Computed values

PtOSe (P3m1) by r2SCAN+rVV10 => elastic constant C44 42.05 GPa
GaIn₂Sc₂N₅ (Cm), neutral N-site vacancy (site 2 of 5), periodic cell with 30 atoms by r2SCAN meta-GGA => mean outward shift of the defect site's first shell of neighbours -0.005 Å, largest shift of a host atom 0.113 Å
SnSi3C4 (P-43m) by DFT (PBEsol) => mean electron mass 0.60 electron masses
PtLi₂F₆(0 0 1) (P4₂/mnm), 9.2 Å thin film by rSCAN => ionization potential 7.54 eV
cubic ZrP₂O₇ (Pa-3), N replacing O (next to 2 P), sublattice concentration 1/28 by DFT (PBEsol) => net spin moment of the cell 1 μB, largest spin moment on one atom 0.600 μB
ordered W₀.₅Mo₀.₅C(10-10) (P-3m1), 10.1 Å thin film by DFT (PBEsol) => work function 4.68 eV
HfSSe (P2/m), sheet, 2 layers by DFT-LDA => hole mass (harmonic mean over directions) 0.176 m_e
Al₂CS(11-20) (R3m), 5.2 Å thin film by DFT (PBEsol) => ionization potential 4.47 eV
CoF₂ (P4₂/mnm), Fe replacing Co, -1.6% biaxial strain in the (001) plane, 1/8 doping by r2SCAN meta-GGA => net spin moment of the cell 25 μB, largest spin moment on one atom 3.409 μB
ordered Hf₀.₂₅Ti₀.₇₅N (R-3m), neutral Hf-site vacancy, periodic cell with 32 atoms by r2SCAN meta-GGA (remark: doubtful: the average over energy may be far from the value at the Fermi level itself, and can even change the other way) => density of states within about 0.4 eV of the Fermi level 0.354 states/eV per atom
Cd2AsI (R3m), (11-20) surface, 4.5 Å film by DFT (PBE) => ionization potential 5.40 eV
VTi₂N₃ (I4/mmm) by DFT (PBEsol) => theoretical band gap 0.00 eV
Y₃LaP₄(1 0 0) (I4/mmm), 14.4 Å thin film by DFT (PBE) => mean distance to the nearest neighbour 2.827 Å, distance between the film's outermost nuclei 11.74 Å, shortest distance between two atoms 2.750 Å
AlIn2GaAs2P2 (Cmm2) by MS2 => theoretical band gap 1.09 eV
HfZr3N4 (P-1), neutral N vacancy (next to 2 Hf and 4 Zr), 32-atom cell, from the pure elements by DFT (PBEsol) => defect formation energy 3.54 eV
CuAgCo(0 1 0) (P2₁/m), 6.7 Å thin film by MACE-MPA-0 (machine-learned potential) => surface energy 1.12 J/m²
Ni₃Pd (Pmmm) by SevenNet-0 (machine-learned potential) => shear modulus (Hill average) 52.16 GPa, Young's modulus (Hill average) 144.1 GPa, Poisson's ratio (Hill average) 0.382, longitudinal speed of sound in a polycrystal 5.292 km/s, transverse speed of sound in a polycrystal 2.315 km/s, elastic Debye temperature 339.5 K
ordered Ga₀.₅Al₀.₅P(11-20) (P3m1), 3.8 Å thin film by rSCAN => electron affinity 3.78 eV
LaMg₃ (Fm-3m), Ca replacing La, sublattice concentration 1/8 by DFT (PBEsol) (remark: doubtful) => density of states within about 0.4 eV of the Fermi level 0.507 states/eV per atom
In2Ga4PAs5 (Pm), Ge substituting for In (next to 2 As and 2 P), 1 in 4 by DFT (PBE) (remark: doubtful) => substitution energy 0.89 eV
TaW2MoS8 (P-6m2), As substituting for S (site 4 of 4), 1 in 24 by vdW-DF2 => density of states within about 0.4 eV of the Fermi level 0.210 states/eV per atom
chalcopyrite MgSiAs₂ (I-42d), P replacing As, sublattice concentration 1/16 by r2SCAN meta-GGA => substitution energy -0.17 eV
InTi₂C (P6₃/mmc), neutral C-site vacancy, relative to the pure elements, supercell of 32 atoms by PET-OMAD-S (machine-learned potential) => defect formation energy 3.30 eV
AlGaO₃, Hg replacing Ga in a sheet, sublattice concentration 1/7 by AM05 (remark: doubtful: it includes the strain energy of another functional's geometry) => substitution energy 4.60 eV